Calculated properties

* WHfN<sub>2</sub> (space group P-6m2): GGA-PBEsol unit-cell parameter a 2.920 angstrom, cell length c 5.845 angstrom, calculated density 15.02 g/cm³, mean nearest-neighbour (NN) spacing 2.191 angstrom, shortest nearest-neighbor distance 2.148 angstrom
* ScGe<sub>2</sub>SbTe<sub>5</sub> (space group P3m1), Bi<sub>Ge</sub> (site 2 of 2), substituted fraction x = 1/8: rev-vdW-DF2 unit-cell parameter a 4.239 angstrom, average of the 6 shortest interatomic distances from the doping site 3.134 angstrom, change in cell volume per atom 1.508 %
* ordered Si<sub>0.5</sub>Ge<sub>0.5</sub> (space group R3m), C<sub>Ge</sub> (next to 1 Ge and 3 Si), 25% C substitution: GGA-PBE unit-cell parameter a 3.763 angstrom, cell length c 37.27 angstrom, average of the 4 shortest interatomic distances from the doping site 2.183 angstrom, change in cell volume per atom -13.35 %
* Mo3Sb7 (space group Im-3m), P substituting for Sb (7-fold site), 1 in 28: GGA-PBEsol unit-cell parameter a 9.503 angstrom, average of the 7 shortest interatomic distances from the doping site 2.795 angstrom, change in cell volume per atom -1.206 %